Simulation summary

r2SCAN run on W2Rh9Ga in P4/mmm finished: DOS at EF = 0.54 per eV per atom
r²SCAN+U run on orthorhombic La3Ti2O7 in Fmmm (remark: metallic, and in good metals electrons carry most of the heat) finished: B/G = 3.74, longitudinal speed of sound = 5.91 km s⁻¹, sound velocity vT (shear mode) = 2.63 km s⁻¹, mean sound speed = 2.96 km s⁻¹, Debye temp. = 372 K, minimum lattice thermal conductivity κ_min = 1.1 W/(m K)
HSE06 run on Ni3Pa(BO3)4 in C2 finished: calculated min. direct gap = 0.63 eV
r2SCAN run on hexagonal ScZnGe in P63/mmc finished: reflectivity at 450 nm = 53 %, reflectivity at 550 nm = 52 %, reflectivity at 633 nm = 55 %, reflectivity at 650 nm = 55 %
r²SCAN+rVV10 run on C12H20O5 in C2 finished: NN H–O separation = 0.98 Å, NN C–H separation = 1.09 Å, NN C–O separation = 1.21 Å
r2SCAN run on tetragonal Sc2VAuN in P4/mmm finished: absorptive part of the interband relative permittivity at 3 eV = 9.1, absorptive part of the interband relative permittivity at 5 eV = 8.2
r2SCAN run on monoclinic PuTiF7 in P21 finished: energy above hull (E_hull) = 0.0 meV per atom, energy of cohesion = 5.46 eV per atom, mass per unit volume = 5.17 g/cm³, formation enthalpy with spin-orbit coupling = -3.879 eV per atom
r²SCAN+rVV10 run on triclinic C6H3KN8O9 in P-1 finished: NN K–O separation = 2.80 Å